r2SCAN+rVV10 gives the reaction AsH3(g) → AsH2* + H* (dissociative adsorption) at the two atoms of one dimer (bare Si and bare Si) on bare Si(001)-2×1 surface with one Sn atom occupying the closest equivalent top-layer position that has no bond to the site (2.36 nm² slab cell) a zero-point vibrational contribution to the energy of the activated complex, relative to the separated reactants of -0.01 eV and a change in the product's energy relative to the separated reactants on including ZPE of 0.07 eV.
r2SCAN+rVV10 predicts that the etch step (*Si)2(*SiCl)Si• + COF2(g) → (*Si)2(*SiCl)SiF + COF(g) (the dangling bond taking F from COF2) on Si(100)(2×1) with two Cl atoms per dimer (one on each Si) (periodic slab with a lateral area of 1.18 nm²) has a zero-point energy difference, transition state minus isolated reactants of -0.07 eV and a ZPE contribution to the overall reaction energy (reactants and products both separated) of -0.08 eV.
r2SCAN+rVV10 gives the reaction Si-O + H2 → Si-H + H-O of one molecule with one Si-O bond in a-SiOCN containing 11 at.% H (Si40O40N18C10H14 cell) (at a typical Si–O–Si linkage of 120°, breaking bond 1.62 Å, target Si bonded to 3 O and 1 N, leaving O to 2 Si) (remark: the glass is a bond-switching model; the attacked bond doesn't fully break) a zero-point vibrational energy (ZPVE) correction to the saddle-point energy relative to the free molecule and the gas-free glass of 0.14 eV and a ΔZPE of reaction (vs. free molecule + bare glass) of 0.28 eV.
r2SCAN+rVV10 predicts that the reaction Si-N + H2 → Si-H + H-N of one molecule with one Si-N bond in Si3N4 in the amorphous state (one scissile bond of 1.79 Å selected for a low-lying transition state, with 4 N around the target Si and 3 Si around the leaving N, whose other bonds are at 108° and 123° to it) (remark: a learned potential made the glass; other bonds change too) has a zero-point vibrational energy (ZPVE) correction to the saddle-point energy relative to the free molecule and the gas-free glass of 0.16 eV.
r2SCAN+rVV10 predicts that the reaction Si-N + H2O → Si-OH + H-N of one molecule with one Si-N bond in Hf2Si2O5N2 in the amorphous state (single representative site, d(Si–N) = 1.69 Å, attacked Si coordination: 2 O + 2 N, leaving N coordination: 3 Si, ∠Si–N–Si = 120° and 151° to the breaking bond) (remark: a learned potential made the glass; other bonds change too; the attacked bond doesn't fully break) has a zero-point vibrational energy (ZPVE) correction to the saddle-point energy relative to the free molecule and the gas-free glass of 0.02 eV and a ΔZPE of reaction (vs. free molecule + bare glass) of 0.16 eV.
r2SCAN+rVV10 gives the reaction P-O + HF → P-F + H-O of one molecule with one P-O bond in borophosphosilicate glass with three B and two P to 14 Si (modelled as Si28B6P4O75) (at one 1.57 Å bond picked for a low transition state and for a low product, with the attacked P bonded to 4 O, and the leaving O to 1 P and 1 Si at an angle of 151° to the bond) (remark: the glass is a bond-switching model; other bonds change too; the highest of 2 saddles; the H passes by way of another atom; a higher saddle may lie on the way) a zero-point vibrational energy (ZPVE) correction to the saddle-point energy relative to the free molecule and the gas-free glass of 0.05 eV.
r2SCAN+rVV10 predicts that the reaction La-O + NH3 → La-NH2 + H-O of one molecule with one La-O bond in LaAlO3 in the amorphous state (one La–O bond (2.79 Å, chosen for a low saddle-point energy), La under attack 6-fold coordinated by O, leaving O 4-fold by La at 87°, 127° and 130° to the bond) (remark: a learned potential made the glass; other bonds change too; the attacked bond doesn't fully break) has a zero-point vibrational energy (ZPVE) correction to the saddle-point energy relative to the free molecule and the gas-free glass of 0.01 eV and a ΔZPE of reaction (vs. free molecule + bare glass) of 0.10 eV.
r2SCAN+rVV10 predicts that the reaction Si-OH + H2O → Si-OH + H2O of one molecule with one Si-OH bond in OH-containing amorphous SiO2 (OH/Si molar ratio 1/6, cell composition Si36O75H6) (single reaction site chosen for low E_product, 1.62 Å bond, first shell of attacked Si: 4 O, of leaving O: 1 H and 1 Si, θ(Si–O–H) = 116°) (remark: the glass is a bond-switching model; leaves out any barrier to the bond's final parting) has a zero-point vibrational energy (ZPVE) correction to the saddle-point energy relative to the free molecule and the gas-free glass of 0.03 eV.
r2SCAN+rVV10 predicts that the reaction Na-O + H2O → Na-OH + H-O of one molecule with one Na-O bond in Na2Si2O5 in the amorphous state (at one 2.2 Å bond picked for a low transition state and for a low product, with the attacked Na bonded to 3 O, and the leaving O to 1 Si and 2 Na at angles of 87° and 145° to the bond) (remark: a learned potential made the glass; other bonds change too; rough, as the saddle's unstable mode wasn't resolved; the product is barely a minimum) has a zero-point vibrational energy (ZPVE) correction to the saddle-point energy relative to the free molecule and the gas-free glass of 0.07 eV.
r2SCAN+rVV10 predicts that the reaction OH* + BuSH → SBu* + H2O (BuSH = butanethiol) on wurtzite-structure (B4) CoO(0001) with 5.7 bridging OH per nm², standing in for the native oxide of cobalt (lateral cell area: 1.40 nm²) has a zero-point energy of the transition state less that of the separated reactants of 0.01 eV.
r2SCAN+rVV10 predicts that the reaction Ti-O + H2O → Ti-OH + H-O of one molecule with one Ti-O bond in TiO2 in the amorphous state (for one representative 1.92 Å Ti–O bond, attacked Ti coordinated by 6 O, leaving O by 3 Ti, at 97° and 155° to the breaking bond) (remark: a learned potential made the glass; other bonds change too; rough, as the saddle's unstable mode wasn't resolved; the attacked bond doesn't fully break; a higher saddle may lie on the way) has a zero-point vibrational energy (ZPVE) correction to the saddle-point energy relative to the free molecule and the gas-free glass of 0.05 eV.
r2SCAN+rVV10 predicts that the reaction Si-C + H2 → Si-H + H-C of one molecule with one Si-C bond in hydrogen-free silicon oxycarbide glass with 9 atomic percent carbon (simulated as Si42C10O64) (at a representative 1.89 Å Si–C bond, with the attacked Si coordinated by 2 O and 2 C, and the leaving C by 4 Si at 84°, 103° and 112° to that bond) (remark: the glass is a bond-switching model; other bonds change too) has a zero-point vibrational energy (ZPVE) correction to the saddle-point energy relative to the free molecule and the gas-free glass of 0.16 eV.